First-principles data

PBEsol, quasi-harmonic to first order predicts that LaThP$_2$ (#166) has a PBEsol coefficient of linear thermal expansion (CLTE) at room temperature, averaged over the three axes of 7.0 10⁻⁶/K, a mean linear CTE (300–1000 K, PBEsol) of 7.5 10⁻⁶/K, a PBEsol Grüneisen parameter γ at room temperature of 1.34 and a thermal pressure coefficient αK_T at room temperature (PBEsol) of 2.05 MPa/K.
PBEsol, quasi-harmonic to first order predicts that Y$_3$Th$_2$CoC$_2$ (#47) has a PBEsol coefficient of linear thermal expansion (CLTE) at room temperature, averaged over the three axes of 7.2 10⁻⁶/K, a mean linear CTE (300–1000 K, PBEsol) of 8.1 10⁻⁶/K and a PBEsol Grüneisen parameter γ at room temperature of 0.87.
PBEsol, quasi-harmonic to first order predicts that tetragonal cuprous sulfide has a PBEsol coefficient of linear thermal expansion (CLTE) at room temperature, averaged over the three axes of 16.9 10⁻⁶/K, a mean linear CTE (300–1000 K, PBEsol) of 17.7 10⁻⁶/K, a PBEsol Grüneisen parameter γ at room temperature of 2.03 and a thermal pressure coefficient αK_T at room temperature (PBEsol) of 5.50 MPa/K.
PBEsol, quasi-harmonic to first order predicts that ScZr (#227) has a PBEsol coefficient of linear thermal expansion (CLTE) at room temperature, averaged over the three axes of 9.4 10⁻⁶/K, a mean linear CTE (300–1000 K, PBEsol) of 10.3 10⁻⁶/K and a PBEsol Grüneisen parameter γ at room temperature of 1.13.